When the point defect Zr(Pt)^{0} in InPdPtZr in F-43m (32-atom supercell, elemental reference states) is calculated with MACE-MPA-0 (machine-learned potential) (remark: doubtful), the E_f is 1.97 eV.

We ran DFT (PBEsol) on a neutral Au vacancy in BaAu2In in R-3m (32-atom cell, from the pure elements) and found that its E_f is 0.70 eV.

We ran PET-MAD-S 1.6 (machine-learned potential) on the point defect Vac(Mo)^{0} in C2MoTaV in R3m (35-atom supercell, elemental reference states) and found that its E_f is 3.26 eV.

When the point defect Ta(Ti)^{0} (site 1 of 2) in Sb2TaTi5 in P-4m2 (32-atom supercell, elemental reference states) is calculated with HSE06 hybrid DFT (remark: doubtful: it includes the strain energy of another functional's geometry), the E_f is 0.37 eV.

We ran HSE06 hybrid DFT on the point defect Zr(i)^{0} in Ba2O6ScZr in Fm-3m (30-atom supercell, elemental reference states) (remark: doubtful: it includes the strain energy of another functional's geometry) and found that its E_f is -6.27 eV.

We ran PET-OMAD-S (machine-learned potential) on the point defect V(Sr)^{0} in MgPt2Si2Sr in P-3m1 (54-atom supercell, elemental reference states) and found that its E_f is 3.54 eV.

We ran r2SCAN+D3(BJ)-ATM on the point defect V(In)^{0} in CaGa2In2 in I4/mmm (25-atom supercell, elemental reference states) and found that its E_f is 0.44 eV.

When a neutral Se interstitial in Rb2SeF4Br2 in I4/mmm (36-atom cell, from the pure elements) is calculated with DFT (PBEsol), the E_f is 1.17 eV.

We ran HSE06 hybrid DFT on a neutral S interstitial in FrCu3S2 in P-3m1 (36-atom cell, from the pure elements) and found that its E_f is 1.29 eV.

When the point defect Se(i)^{0} in La5PSe4 in I4/mmm (30-atom supercell, elemental reference states) is calculated with r2SCAN meta-GGA, the E_f is 0.72 eV.

We ran mBEEF on the point defect V(Al)^{0} in AlC4Zr6 in P2_1/m (44-atom supercell, elemental reference states) (remark: doubtful: it includes the strain energy of another functional's geometry) and found that its E_f is 2.21 eV.

When the point defect V(Fr)^{0} in Br3FrSn in Pm-3m (35-atom supercell, elemental reference states) is calculated with PET-MAD-S 1.6+D3(BJ) (machine-learned potential), the E_f is 2.96 eV.

When a neutral Zn vacancy (site 2 of 2) in Hf4CuZn3 in P4/mmm (32-atom cell, from the pure elements) is calculated with r2SCAN+SOC (remark: doubtful: it includes the strain energy of another functional's geometry), the E_f is 1.92 eV.

We ran r2SCAN meta-GGA on a neutral Zn-on-Ge antisite in Cu9Zn2Ge in P4/mmm (48-atom cell, from the pure elements) and found that its E_f is -0.35 eV.

When a neutral N vacancy (next to 3 Al and 1 In) in InAl4N5 in Imm2 (50-atom cell, from the pure elements) is calculated with r2SCAN meta-GGA, the E_f is 4.84 eV.

We ran r2SCAN+D3(BJ) on a neutral Y-on-In antisite (site 1 of 2) in YSc3In2N6 in P3m1 (48-atom cell, from the pure elements) and found that its E_f is -3.95 eV.